First-principles data

With AM05, we obtain for CrSbO4 (Cmcm) (remark: not the ground state) a magnetic moment of 0.5 μB/atom.
With HSE06@PBE, we obtain for Li2TaNbO6 (R3) a calculated smallest direct gap of 5.507 eV.
Calculations on SrSnO3 (P4/mmm) (lattice parameters set to SrTiO3 values) with PBEsol (remark: without LO-TO splitting) yield a highest zone-center phonon of 898 cm-1.
With PBEsol, we obtain for InGaS3 (C2/m) (ε_biax = +0.5% in the (001) plane) an electron effective mass of 0.12 m_e.
Calculations on Pb2TiNbSe6 (P-3m1) with PET-OMAD-S (machine-learned potential) yield a formation energy of -0.6 eV/atom.
Calculations on defect chalcopyrite HgGa2Se4 (I-4) (-2% biaxial strain in the (001) plane) with r2SCAN yield a strain normal to the (001) plane of 2.224 %.
Calculations on AgInBi (Imm2) (uniaxial [010] strain of +2%) with r2SCAN yield a volume of 25 Å³/atom.
With PBE, we obtain for LiYSeTe (P3m1) (remark: without LO-TO splitting) a highest zone-center phonon of 295 cm-1.